Q³ α-cristobalite SiO2(101) surface (4.9 SiOH nm⁻²), band of the rock of CH2 bonded to C and N (mixed with the rock of CH2 bonded to two C; the highest in wavenumber of 4 such; one mode per cell) at the reacting site after the step O-H* + SiMe3(NC4H8) → O-SiMe2(NC4H8)* + CH4, 1.6 nm² cell by rev-vdW-DF2 (remark: such values missed their lab check in r2SCAN+rVV10; the product may have lower forms) → harmonic wavenumber 1075 cm-1
hydroxylated (-111) face of monoclinic-phase HfO2 with singly coordinated OH at 2.3 nm⁻² and bridging OH at 2.3 nm⁻², band of the twist of CH2 bonded to C and Ga (mixed with the rock of CH3 bonded to C; the lower in wavenumber of 2 such; one mode per cell) at the reacting site after the step O-H* + GaEt3 → O-GaEt2* + C2H6, 1.3 nm² cell by rev-vdW-DF2 (remark: such values missed their lab check in r2SCAN+rVV10; the product may have lower forms) → harmonic wavenumber 1181 cm-1